{"compound": "monoclinic Au7Cd2Ag", "space_group": "Cm", "method": "GGA-PBEsol", "volume [Å³/atom]": 17.4}
{"compound": "SrAg2Al2", "space_group": "I4/mmm", "system": "(100) surface, 6.5 Å film", "method": "rev-vdW-DF2", "remark": "doubtful: it includes the strain energy of another functional's geometry", "surface energy [J/m2]": 0.99}
{"compound": "monoclinic Ru2PN3", "space_group": "Pm", "method": "r²SCAN", "mean distance from N to its nearest neighbour [Å]": 1.435, "mean distance from P to its nearest neighbour [Å]": 1.652}
{"compound": "(110)-oriented tetragonal Zr2Ti2CrN5 surface", "space_group": "I4/mmm", "system": "4.4 Å thick film", "method": "r²SCAN", "work function [eV]": 2.34}